Crystal; Symmetry; System; Functional; Remark; Result
4H-SiC; P63mc; Mg_Si, 4H polytype, charge +1, spin 3/2, on the quasi-cubic site of Si, about C3v symmetry, nucleus: Si with 4 C at 1.86 to 1.90 Å, 1.86 Å from the atom with the most spin, mean of 6 alike; PBEsol on HSE06 geometries; -; spin density integrated over the atom's Voronoi cell 0.010 electrons
monoclinic HfO2; -; (F_O + N_O) complex, charge -1, spin 1/2, on the O site with 4 Hf at a mean 2.20 Å and the O site with 3 Hf at a mean 2.08 Å, about C1 symmetry, nucleus: Hf with 7 O at 2.07 to 2.24 Å, 3.19 Å from the atom with the most spin; DFT-HSE06; -; "spin density integrated over the atom's Voronoi cell 0.174 electrons; spin-up minus spin-down s occupation in the atom's PAW sphere 0.001 electrons; PAW-sphere p spin population of the atom 0.003 electrons; Nd↑ − Nd↓ in the atom's PAW sphere 0.144 electrons"
diamond cubic Si; Fd-3m; S on Si's site next to interstitial Cl, charge 0, spin 1/2, about Cs symmetry, nucleus: Si with 4 Si at 2.35 to 2.36 Å, 5.57 Å from the atom with the most spin; r2SCAN on HSE06 geometries; -; spin density integrated over the atom's Voronoi cell 0.021 electrons
beta-Si3N4; -; Ta_i, charge -2, spin 1/2, about C1 symmetry, nucleus: Si with 4 N at 1.80 to 1.95 Å and 1 Ta at 2.46 Å, 2.46 Å from the atom with the most spin; PBEsol on HSE06 geometries; a lower, rearranged state exists; spin density integrated over the atom's Voronoi cell 0.011 electrons
α-quartz SiO2; -; (As_Si + P_Si) complex, charge -1, spin 1/2, about C1 symmetry, nucleus: Si with 4 O at 1.59 to 1.63 Å, 3.11 Å from the atom with the most spin; PBEsol on HSE06 geometries; this charge is never the stable one; spin density integrated over the atom's Voronoi cell 0.005 electrons